Calculated properties

SOGGA gives a neutral vacant Al site (next to 8 Al, 2 Mo and 2 Ta) in TaNbMoAl₉ in Fmm2 (36-atom simulation cell, with respect to the elemental phases) (remark: doubtful: it includes the strain energy of another functional's geometry) a formation energy of 1.60 eV.
DFT (r2SCAN) predicts that a neutral vacant Ni site (next to 6 Ag and 6 Ni) in Ni₇Ag₂ in P3̄1m (Ni-rich limit, 27-atom supercell) (remark: doubtful: it includes the strain energy of another functional's geometry) has a formation energy of 0.36 eV.
DFT (PBEsol) gives neutral antisite Ir on the Ge sublattice in Ti₂Mn₂Ir₂AlGe in P4̄m2 (32-atom simulation cell, with respect to the elemental phases) a formation energy of 0.87 eV.
DFT (LDA) predicts that neutral antisite Mo on the Ta sublattice (site 3 of 3) in Ta₅Mo₃ in P4/mmm (Mo-rich limit, 32-atom supercell) (remark: doubtful: it includes the strain energy of another functional's geometry) has a formation energy of -0.17 eV.
DFT (r2SCAN) gives neutral antisite Al on the Ni sublattice in NiGa₂Al in P2₁/m (24-atom simulation cell, with respect to the elemental phases) (remark: doubtful: it includes the strain energy of another functional's geometry) a formation energy of 2.44 eV.
DFT (r2SCAN) predicts that a neutral vacant Sb site (4-fold site) in Ba₃Mg₂Cu₂Sb₄ in P3̄m1 (44-atom simulation cell, with respect to the elemental phases) has a formation energy of 3.62 eV.
DFT (PBEsol) gives neutral antisite Zr on the vanadium sublattice in Zr₂VAl₃ in R3̄m (24-atom simulation cell, with respect to the elemental phases) a formation energy of 0.36 eV.
DFT (r2SCAN) predicts that neutral antisite Mg on the Ca sublattice in CaMg₂La in Fm3̄m (32-atom simulation cell, with respect to the elemental phases) has a formation energy of 0.17 eV.
HSE06+D3(BJ) gives a neutral H interstitial in BeSe in P4/nmm (64-atom cell, Se-rich) (remark: doubtful: it includes the strain energy of another functional's geometry) a formation energy of 2.32 eV.
SevenNet-0 (machine-learned potential) gives neutral antisite Sb on the P sublattice (site 6 of 7) in ordered InP₀.₈₇₅Sb₀.₁₂₅ in R3m (48-atom simulation cell, with respect to the elemental phases) a formation energy of 0.47 eV.
DFT (LDA) gives a neutral vacant W site (5-fold site) in ordered TaWS₃.₅Te₀.₅ in P1 (24-atom simulation cell, with respect to the elemental phases) (remark: doubtful: it includes the strain energy of another functional's geometry) a formation energy of 3.82 eV.
PET-OMat-S (machine-learned potential) gives a neutral Al-on-In antisite in InAlB2N4 in Pm (32-atom cell, from the pure elements) a formation energy of -3.86 eV.